{"formula": "SrMn(PO4)2", "sg": "P-3", "xc": "r²SCAN+U", "me* [m₀]": 23.00}
{"formula": "tetragonal Ag2MgSnS4", "sg": "No. 111", "xc": "r²SCAN", "me* [m₀]": 0.23}
{"formula": "monoclinic GaCl4", "sg": "No. 12", "xc": "r²SCAN+rVV10", "me* [m₀]": 18.00}
{"formula": "monoclinic C4H8N12O6", "sg": "No. 14", "xc": "r²SCAN+rVV10", "me* [m₀]": 4.60}
{"formula": "orthorhombic Pb2Sb2O7", "sg": "No. 46", "xc": "r²SCAN", "me* [m₀]": 0.86}
{"formula": "cubic K2LiAlCl6", "sg": "No. 225", "xc": "r²SCAN", "me* [m₀]": 0.59}
{"formula": "BaGePoO6", "sg": "P-6c2", "xc": "r²SCAN", "me* [m₀]": 0.64}
{"formula": "Rb2PuBr4F2", "sg": "C2/m", "xc": "r²SCAN+rVV10", "me* [m₀]": 21.00}
{"formula": "rhombohedral Sr2La2CoW2O12", "sg": "No. 166", "xc": "r²SCAN+U", "me* [m₀]": 1.60}
{"formula": "NaVI4", "sg": "P-1", "xc": "r²SCAN+U+rVV10", "me* [m₀]": 4.20}
{"formula": "CaAl2SiO6", "sg": "C2", "xc": "r²SCAN", "me* [m₀]": 0.46}
{"formula": "RbCuZnS2", "sg": "Cmme", "xc": "r²SCAN", "me* [m₀]": 0.45}
{"formula": "Cs2AuHCl6", "sg": "I4/mmm", "xc": "r²SCAN+rVV10", "me* [m₀]": 1.90}
{"formula": "orthorhombic K2NiSe2", "sg": "No. 71", "xc": "r²SCAN+rVV10", "me* [m₀]": 0.77}
{"formula": "triclinic BaBiCoO4", "sg": "No. 2", "xc": "r²SCAN+U", "me* [m₀]": 38.00}
{"formula": "triclinic C8H16CuN8Ni", "sg": "No. 2", "xc": "r²SCAN+rVV10", "me* [m₀]": 34.00}